Simulation summary

Calculations on an In atom (bonded to 5 O; 3.18 Å from the defect) at an O vacancy holding one H (charge -1; as H on metal; the missing O was bonded to 1 In, 1 Ga and 1 Zn; nearest metals In at 1.8 Å, Zn at 1.9 Å, Ga at 2.1 Å, In at 2.7 Å and In at 3.5 Å) in InGaZnO4 in the amorphous phase with LAK on r2SCAN geometries (remark: such values missed their lab check, which had only other elements; a learned potential made the glass; it may ionize in a larger cell; metals trap two of the electrons, and in HSE06 such forms are almost never as stable as charge +1) yield a C_Q (e²qQ/h) of ¹¹⁵In of -153 MHz.